DFT results

We ran r2SCAN on orthorhombic Y3Ag2Sn (Cmmm, orthorhombic) and found that its bulk resistivity times mean free path along the axis where the product is largest is 16.8 ×10⁻¹⁶ Ω m².
When Sc4CoGa3 (P4/mmm) is calculated with r2SCAN, the bulk resistivity times mean free path along the axis where the product is largest is 168 ×10⁻¹⁶ Ω m².
When tetragonal Ca4AuZn2 (I4/mmm, tetragonal) is calculated with r2SCAN, the bulk resistivity times mean free path along the axis where the product is largest is 18.8 ×10⁻¹⁶ Ω m².
We ran r2SCAN on orthorhombic GdNiC2 (Amm2, orthorhombic) and found that its bulk resistivity times mean free path along the axis where the product is largest is 67.4 ×10⁻¹⁶ Ω m².
When rhombohedral YMg2Ni9 (R-3m, rhombohedral) is calculated with r2SCAN, the bulk resistivity times mean free path along the axis where the product is largest is 16.2 ×10⁻¹⁶ Ω m² and the transport spin polarisation is 21 %.
When tetragonal Ba2La4Sb3N2 (I4/mmm, tetragonal) is calculated with r2SCAN+rVV10, the bulk resistivity times mean free path along the axis where the product is largest is 858 ×10⁻¹⁶ Ω m².
When monoclinic Ba2Sr3Au4 (P21/c, monoclinic) is calculated with r2SCAN, the bulk resistivity times mean free path along the axis where the product is largest is 43.2 ×10⁻¹⁶ Ω m².
When hexagonal Zr6BAs2 (P-62m, hexagonal) is calculated with r2SCAN, the bulk resistivity times mean free path along the axis where the product is largest is 113 ×10⁻¹⁶ Ω m².
When Sr2CuZn3Ge4 (P-4m2) is calculated with r2SCAN, the bulk resistivity times mean free path along the axis where the product is largest is 33.0 ×10⁻¹⁶ Ω m².
We ran r2SCAN on tetragonal ScTiCoRh (P4mm, tetragonal) and found that its bulk resistivity times mean free path along the axis where the product is largest is 19.1 ×10⁻¹⁶ Ω m² and its transport spin polarisation is 76 %.
When tetragonal NiPdS2 (P-4m2, tetragonal) is calculated with r2SCAN, the bulk resistivity times mean free path along the axis where the product is largest is 278 ×10⁻¹⁶ Ω m².
When SrPd9Ge3 (C2/m) is calculated with r2SCAN, the bulk resistivity times mean free path along the axis where the product is largest is 22.8 ×10⁻¹⁶ Ω m².
When orthorhombic Zr2ZnSi (Amm2, orthorhombic) is calculated with r2SCAN, the bulk resistivity times mean free path along the axis where the product is largest is 22.8 ×10⁻¹⁶ Ω m².
When orthorhombic Nb4NiC2 (Cmcm, orthorhombic) is calculated with r2SCAN, the bulk resistivity times mean free path along the axis where the product is largest is 27.5 ×10⁻¹⁶ Ω m².
When orthorhombic Y2RhSb (Amm2, orthorhombic) is calculated with r2SCAN, the bulk resistivity times mean free path along the axis where the product is largest is 159 ×10⁻¹⁶ Ω m².
When Zr6Rh5Au (Immm) is calculated with r2SCAN, the bulk resistivity times mean free path along the axis where the product is largest is 12.9 ×10⁻¹⁶ Ω m².
When orthorhombic LaCo2Zn (Pmma, orthorhombic) is calculated with r2SCAN, the bulk resistivity times mean free path along the axis where the product is largest is 23.8 ×10⁻¹⁶ Ω m² and the transport spin polarisation is 51 %.
When tetragonal SrMgCuGe2 (I-4m2, tetragonal) is calculated with r2SCAN, the bulk resistivity times mean free path along the axis where the product is largest is 25.2 ×10⁻¹⁶ Ω m².
We ran r2SCAN on hexagonal TiTaCAs (P-6m2, hexagonal) and found that its bulk resistivity times mean free path along the axis where the product is largest is 44.8 ×10⁻¹⁶ Ω m².
We ran r2SCAN on hexagonal ordered Sc5Sb1.5As1.5 (P-62m, hexagonal) and found that its bulk resistivity times mean free path along the axis where the product is largest is 38.3 ×10⁻¹⁶ Ω m² and its transport spin polarisation is 33 %.
When tetragonal Co2NiAl3 (P4/mmm, tetragonal) is calculated with r2SCAN, the bulk resistivity times mean free path along the axis where the product is largest is 14.3 ×10⁻¹⁶ Ω m².
We ran r2SCAN on orthorhombic ordered Hf1.5Ti0.5N (Amm2, orthorhombic) and found that its bulk resistivity times mean free path along the axis where the product is largest is 27.6 ×10⁻¹⁶ Ω m².
We ran r2SCAN on monoclinic Ca3In2 (C2/c, monoclinic) and found that its bulk resistivity times mean free path along the axis where the product is largest is 34.7 ×10⁻¹⁶ Ω m².
When tetragonal Mg4In2N (I41/amd, tetragonal) is calculated with r2SCAN, the bulk resistivity times mean free path along the axis where the product is largest is 139 ×10⁻¹⁶ Ω m².